Within r2SCAN, Li7Mn4Te8 (P3m1) is found to have a theoretical band gap of 0.00 eV.
Within r2SCAN, AgOPt3 (Pm) is found to have a volume of 14.8 Å^3/atom.
Within r2SCAN+rVV10, CdAlGeAs3 (I-42d) is found to have a theoretical band gap of 0.84 eV.
Within r2SCAN, CaHf5Pd (Cmcm) is found to have a density ρ of 11.16 g/cm3, a formation energy ΔEcp relative to the most competing phases of 51 meV/atom, a cohesion energy of 5.61 eV/atom and a density of states at the Fermi level of 0.56 per eV per atom.
YCo3Cu2 (P6/mmm) was studied in r2SCAN, where its shear modulus G equals 56 GPa and its tensile modulus equals 146 GPa.
HfMg2N4V (I-4m2) was studied in r2SCAN, where its density ρ equals 6.75 g/cm3, its formation energy ΔEcp relative to the most competing phases equals 99 meV/atom and its cohesion energy equals 5.55 eV/atom.
The (210) surface plane of Ni8Ru8Sc6Si7 (Fm-3m) (spin polarization neglected) was studied in r2SCAN, where its surface energy per unit area equals 2.25 J/m².
Within r2SCAN, MgRu2O5 (Imm2) is found to have a largest site-resolved magnetic moment of 0.99 Bohr magnetons, a magnetic polarization J of 0.00 T, a magnitude of the spin polarization at the Fermi level of 0.00 % and an energy by which FM order is favored over the best competing order of -68 meV per magnetic atom.
The (112) surface of Hf2Ni9Ge (P4/mmm) (no spin) was studied in PBEsol, where its surface energy per unit area equals 2.43 J/m².
Within r2SCAN, N4NaTaW (P2_1) is found to have a volume of 14.5 Å^3/atom.
Zr4TaB2 (I4/mcm) was studied in r2SCAN, where its magnetization M equals 0.00 μB/atom.
Within r2SCAN+rVV10, bromine pentafluoride (BrF5) (P2_1/c) is found to have a bulk elastic modulus of 14 GPa.
Within spin-polarised G0W0 from r2SCAN (with r2SCAN+U's spin-orbit coupling added), copper metasilicate (CuSiO3) (Pnma) (start: r²SCAN) is found to have a spin–orbit-corrected G₀W₀(r²SCAN) bandgap of 3.30 eV, a CBM exchange splitting Δex (G₀W₀/r²SCAN + SOC) of 0.00 eV and a position of the lowest empty d state relative to the CBM from r²SCAN-based G₀W₀ with spin-orbit coupling of 0.00 eV.
Within r2SCAN, CrMnN2Ta2 (P4mm) is found to have a shear modulus G of 135 GPa and a tensile modulus of 337 GPa.
AlCu2GeMn4 (I4mm) was studied in r2SCAN, where its density ρ equals 6.90 g/cm3, its formation energy ΔEcp relative to the most competing phases equals 67 meV/atom, its cohesion energy equals 3.65 eV/atom and its density of states at the Fermi level equals 0.43 per eV per atom.
Within r2SCAN+rVV10, Bi3Ni3Ti2 (Cm) is found to have an E_form of -0.25 eV/atom.